DFT results

Formula	Symmetry	Method	Result
La₃NiPt₈	No. 8	r2SCAN meta-GGA	avg. Bader vol. (La) 19.4 Å3; avg. Bader vol. (Ni) 15.4 Å3; avg. Bader vol. (Pt) 19.7 Å3
AlBa₆Cu₂	No. 71	r2SCAN meta-GGA	avg. Bader vol. (Ba) 38.8 Å3; avg. Bader vol. (Cu) 36.7 Å3; avg. Bader vol. (Al) 59.3 Å3
Al₃Ir₄Zn	No. 166	r2SCAN meta-GGA	avg. Bader vol. (Ir) 21.4 Å3; avg. Bader vol. (Zn) 9.3 Å3; avg. Bader vol. (Al) 4.2 Å3
Au₂O₄Pd	No. 130	r2SCAN meta-GGA	avg. Bader vol. (Pd) 13.7 Å3; avg. Bader vol. (Au) 16.5 Å3; avg. Bader vol. (O) 10.8 Å3
C₄Sc₅Ti	No. 12	r2SCAN meta-GGA	avg. Bader vol. (Sc) 12.8 Å3; avg. Bader vol. (Ti) 8.8 Å3; avg. Bader vol. (C) 17.3 Å3
C₁₄H₁₇BrCl₂N₂S	No. 2	r2SCAN+rVV10	avg. Bader vol. (C) 9.3 Å3; avg. Bader vol. (H) 6.0 Å3; avg. Bader vol. (N) 15.0 Å3; avg. Bader vol. (S) 24.7 Å3; avg. Bader vol. (Br) 44.5 Å3; avg. Bader vol. (Cl) 29.7 Å3
Mg4PtAg2	R-3m	r2SCAN meta-GGA	avg. Bader vol. (Mg) 7.0 Å3; avg. Bader vol. (Pt) 32.7 Å3; avg. Bader vol. (Ag) 36.1 Å3
C₁₂H₁₁N₅O₆S	No. 2	r2SCAN+rVV10	avg. Bader vol. (C) 9.2 Å3; avg. Bader vol. (H) 5.2 Å3; avg. Bader vol. (O) 16.2 Å3; avg. Bader vol. (N) 12.4 Å3; avg. Bader vol. (S) 5.5 Å3
Cl₆Na₄Pb	No. 63	r2SCAN meta-GGA	avg. Bader vol. (Na) 9.1 Å3; avg. Bader vol. (Pb) 23.8 Å3; avg. Bader vol. (Cl) 33.5 Å3
C₁₁H₁₅AgCl₂N₂O₆S	No. 4	r2SCAN+rVV10	avg. Bader vol. (Ag) 21.7 Å3; avg. Bader vol. (C) 10.3 Å3; avg. Bader vol. (O) 17.6 Å3; avg. Bader vol. (N) 14.4 Å3; avg. Bader vol. (H) 4.0 Å3; avg. Bader vol. (S) 5.1 Å3
BaNiO₅Tm₂	No. 71	r2SCAN+U	avg. Bader vol. (Ba) 22.5 Å3; avg. Bader vol. (Tm) 12.2 Å3; avg. Bader vol. (Ni) 8.3 Å3; avg. Bader vol. (O) 12.7 Å3
CdCl₄Hg	No. 12	r2SCAN+rVV10	avg. Bader vol. (Hg) 19.6 Å3; avg. Bader vol. (Cd) 15.8 Å3; avg. Bader vol. (Cl) 28.6 Å3
CeNaO₇P₂	No. 62	r2SCAN+U	avg. Bader vol. (Na) 8.6 Å3; avg. Bader vol. (Ce) 17.6 Å3; avg. Bader vol. (P) 2.8 Å3; avg. Bader vol. (O) 16.0 Å3
CaNF	C2/m	r2SCAN meta-GGA	avg. Bader vol. (Ca) 12.0 Å3; avg. Bader vol. (N) 13.5 Å3; avg. Bader vol. (F) 15.3 Å3
Ba₂EuO₄	No. 139	r2SCAN meta-GGA	avg. Bader vol. (Ba) 25.5 Å3; avg. Bader vol. (Eu) 13.3 Å3; avg. Bader vol. (O) 16.2 Å3
GeIrMn	No. 189	r2SCAN meta-GGA	avg. Bader vol. (Mn) 10.5 Å3; avg. Bader vol. (Ir) 19.6 Å3; avg. Bader vol. (Ge) 14.0 Å3
CaFe₂Ge₄La	No. 1	r2SCAN meta-GGA	avg. Bader vol. (Ca) 14.3 Å3; avg. Bader vol. (La) 22.3 Å3; avg. Bader vol. (Fe) 14.5 Å3; avg. Bader vol. (Ge) 23.2 Å3
C₁₅H₁₄AuCl₂NS₂	No. 15	r2SCAN+rVV10	avg. Bader vol. (N) 10.2 Å3; avg. Bader vol. (H) 6.7 Å3; avg. Bader vol. (Au) 20.4 Å3; avg. Bader vol. (C) 10.4 Å3; avg. Bader vol. (S) 23.9 Å3; avg. Bader vol. (Cl) 31.5 Å3
C₁₁H₁₈Cl₃N₃O₃	No. 7	r2SCAN+rVV10	avg. Bader vol. (C) 7.2 Å3; avg. Bader vol. (H) 5.5 Å3; avg. Bader vol. (O) 17.4 Å3; avg. Bader vol. (N) 13.0 Å3; avg. Bader vol. (Cl) 30.6 Å3
Mg₄NiPd	No. 123	r2SCAN meta-GGA	avg. Bader vol. (Mg) 7.5 Å3; avg. Bader vol. (Ni) 36.0 Å3; avg. Bader vol. (Pd) 36.6 Å3
Y2PoSe2	Immm	r2SCAN+rVV10	avg. Bader vol. (Y) 15.8 Å3; avg. Bader vol. (Po) 55.1 Å3; avg. Bader vol. (Se) 38.0 Å3
Ag₃Ca	No. 194	r2SCAN meta-GGA	avg. Bader vol. (Ca) 13.5 Å3; avg. Bader vol. (Ag) 23.2 Å3
Ag4Zn5Al2	P2/m	r2SCAN meta-GGA	avg. Bader vol. (Ag) 18.9 Å3; avg. Bader vol. (Zn) 15.0 Å3; avg. Bader vol. (Al) 12.1 Å3
AuCuScZn	No. 216	r2SCAN meta-GGA	avg. Bader vol. (Sc) 10.3 Å3; avg. Bader vol. (Cu) 16.0 Å3; avg. Bader vol. (Au) 23.6 Å3; avg. Bader vol. (Zn) 14.0 Å3
MnNiSe₃	No. 148	r2SCAN meta-GGA	avg. Bader vol. (Ni) 11.2 Å3; avg. Bader vol. (Mn) 10.7 Å3; avg. Bader vol. (Se) 24.4 Å3
AuCsSe₂	No. 63	r2SCAN+rVV10	avg. Bader vol. (Cs) 39.9 Å3; avg. Bader vol. (Au) 26.3 Å3; avg. Bader vol. (Se) 37.0 Å3
PdSe₅V	No. 63	r2SCAN+rVV10	avg. Bader vol. (Pd) 15.9 Å3; avg. Bader vol. (V) 9.2 Å3; avg. Bader vol. (Se) 24.7 Å3
O₆RhSr₂Ti	No. 12	r2SCAN meta-GGA	avg. Bader vol. (Sr) 15.4 Å3; avg. Bader vol. (Rh) 10.3 Å3; avg. Bader vol. (Ti) 6.7 Å3; avg. Bader vol. (O) 11.9 Å3
InMn₂O₆Pa	No. 146	r2SCAN+U	avg. Bader vol. (Mn) 10.6 Å3; avg. Bader vol. (In) 11.8 Å3; avg. Bader vol. (Pa) 15.7 Å3; avg. Bader vol. (O) 13.6 Å3
C10H16BrN2O2S4Sb	P-1	r2SCAN+rVV10	avg. Bader vol. (Br) 39.5 Å3
CrMo₆W₅	No. 71	r2SCAN meta-GGA	avg. Bader vol. (W) 16.5 Å3; avg. Bader vol. (Mo) 15.2 Å3; avg. Bader vol. (Cr) 11.7 Å3
Ni5P2	Ibam	r2SCAN meta-GGA	avg. Bader vol. (Ni) 9.8 Å3; avg. Bader vol. (P) 12.6 Å3